Computed values

rSCAN gives VP4 [C2/m] (remark: doubtful: it includes the strain energy of another functional's geometry) an E_f of -0.4 eV per atom. rVV10 gives LiMnCl6 [C2/m] a magnetization M of 0.3 μB per atom. HSE gives ordered LiIn0.5Al0.5Te2 [I-4] a calculated band gap of 2.6 eV. r2SCAN+D3(BJ) predicts that Pt3Se4Te2 [P3m1] (+0.8% uniaxial strain along [11-20]) has a D(E) averaged from about 0.2 eV below to about 0.2 eV above EF of 0.288 states/eV per atom, an E_strain of 0.545 meV per atom and an axial stress under uniaxial loading (tensile positive) of 0.969 GPa.